chalcopyrite copper gallium telluride
functional: r²SCAN
electronic permittivity by r2SCAN: 11.71
experiment: electronic permittivity 8 (chalcopyrite, from refractive index squared)

Cd5TeSe4 (P3m1, #156)
functional: r²SCAN
electronic permittivity by r2SCAN: 6.67

KZn4P3 (R-3m)
functional: r²SCAN
electronic permittivity by r2SCAN: 9.09

K4Zr5O12 (P-3m1, #164)
functional: r²SCAN
electronic permittivity by r2SCAN: 3.83

SrAg2Se2 (P-3m1)
functional: r²SCAN
electronic permittivity by r2SCAN: 7.06

Na3AsSe3 (P213, #198)
functional: r²SCAN
electronic permittivity by r2SCAN: 4.98

BaPbSi2O6 (Cmcm, #63)
functional: r²SCAN
electronic permittivity by r2SCAN: 3.19

CdAlSbTe (R3m)
functional: r²SCAN
electronic permittivity by r2SCAN: 9.03

Al7SbC32N16H32Br24 (C2)
functional: r²SCAN
electronic permittivity by r2SCAN: 3.13

RbAg2SbS4 (P3221, #154)
functional: r²SCAN
electronic permittivity by r2SCAN: 5.86

CuCdGaS3 (I-42d)
functional: r²SCAN
electronic permittivity by r2SCAN: 6.93

ZnBeTe2 (I-42d, #122)
functional: r²SCAN
electronic permittivity by r2SCAN: 7.39

NaScSnO4 (Pmc21, #26)
functional: r²SCAN
electronic permittivity by r2SCAN: 3.79

Cd2SnGeN4 (Pmn21, #31)
functional: r²SCAN
electronic permittivity by r2SCAN: 8.20

Mg7Al16SnGe8N32 (I-42m, #121)
functional: r²SCAN
electronic permittivity by r2SCAN: 5.19

Rb3ScV2O8 (P-3m1)
functional: r²SCAN
electronic permittivity by r2SCAN: 3.39

CaY2BeO5 (Pnma, #62)
functional: r²SCAN
electronic permittivity by r2SCAN: 4.15

cotunnite-type calcium fluoride
functional: r²SCAN
electronic permittivity by r2SCAN: 2.33
experiment: CaF2 (Fm-3m): electronic permittivity 2.056 (at visible frequencies)

In2TeSe (P-6m2, #187)
functional: r²SCAN
electronic permittivity by r2SCAN: 8.44

PtSnO4 (I41md, #109)
functional: r²SCAN
electronic permittivity by r2SCAN: 6.49

Ge2SiSe6 (Ibam, #72)
functional: r²SCAN
electronic permittivity by r2SCAN: 6.94

RuSeS (P213)
functional: r²SCAN
electronic permittivity by r2SCAN: 15.47

Na2ZnSe2 (Ibam, #72)
functional: r²SCAN
electronic permittivity by r2SCAN: 4.55

Ge2Sb2Se5 (P-3m1, #164)
functional: r²SCAN
electronic permittivity by r2SCAN: 28.04

InSnCl3 (R-3)
functional: r²SCAN
electronic permittivity by r2SCAN: 4.45

Y3BiS6 (P21/m, #11)
functional: r²SCAN
electronic permittivity by r2SCAN: 7.45

marcasite-type iron diphosphide (Pnnm, #58)
functional: r²SCAN
electronic permittivity by r2SCAN: 18.36

KAgBiCl5 (C2/c, #15)
functional: r²SCAN
electronic permittivity by r2SCAN: 3.38

Cu2Al2SeS3 (C2)
functional: r²SCAN
electronic permittivity by r2SCAN: 6.23

Ga4SbAs3 (P-43m)
functional: r²SCAN
electronic permittivity by r2SCAN: 13.00

scheelite-type strontium molybdate
functional: r²SCAN
electronic permittivity by r2SCAN: 3.51

MgHgS2 (I-42d)
functional: r²SCAN
electronic permittivity by r2SCAN: 5.49